Calculated properties

At the HSE06 hybrid DFT level, the (11-20) surface of Ba2Ag2AsSb (space group P-6m2) (9.4 Å film) shows a calculated bandgap energy of 1.0 eV.
At the HSE06 hybrid DFT level, the (100) surface plane of K2PdS2 (space group Immm) (thickness t = 10.8 Å) shows a calculated bandgap energy of 0.9 eV.
At the r2SCAN+SOC level, the (0001) surface of Mg2RuSn (space group P63/mmc) (8.6 Å film) shows a calculated bandgap energy of 0.0 eV.
According to r2SCAN+SOC, YScRhPt (space group P4mm) has a calculated bandgap energy of 0.0 eV.
At the r2SCAN meta-GGA level, the (001) surface plane of Cr2Rh5 (space group C2/c) (thickness t = 10.1 Å) (remark: doubtful) shows a calculated bandgap energy of 0.0 eV.
According to SOGGA, the (001) surface of Pd6AgZn2 (space group Fmmm) (12.0 Å film) has a calculated bandgap energy of 0.0 eV.
At the r2SCAN meta-GGA level, Hf2FeNi6 (space group C2/m) shows a calculated bandgap energy of 0.0 eV.
According to HSE12, the (110) surface plane of Pt5NiCu4 (space group P4/mmm) (thickness t = 7.7 Å) has a calculated bandgap energy of 0.0 eV.
At the HSE06 hybrid DFT level, La5Ag4Zn (space group P4/mmm) shows a calculated bandgap energy of 0.0 eV.
At the HSE06 hybrid DFT level, the (100) surface plane of Al5PSb4 (space group I-4) (thickness t = 19.0 Å) shows a calculated bandgap energy of 0.7 eV.
According to GGA-PBEsol, the (001) surface plane of Ba2Pb (space group Pnma) (thickness t = 15.9 Å) has a calculated bandgap energy of 0.0 eV.
At the r2SCAN+SOC level, Y2ScC (space group C2/c) shows a calculated bandgap energy of 0.0 eV.
According to HSE12s, the (010) surface plane of La3Ir3Ga2 (space group Cmcm) (thickness t = 11.8 Å) has a calculated bandgap energy of 0.0 eV.
According to WC, CdZn2HgTe4 (space group I-4) has a calculated bandgap energy of 0.5 eV.
At the optB86b-vdW level, the (100) surface of TaPt2Ni (space group Pmmn) (11.0 Å film) shows a calculated bandgap energy of 0.0 eV.
According to r2SCAN meta-GGA, the (100) surface plane of Nb2Pd (space group Fmmm) (thickness t = 9.0 Å) has a calculated bandgap energy of 0.0 eV.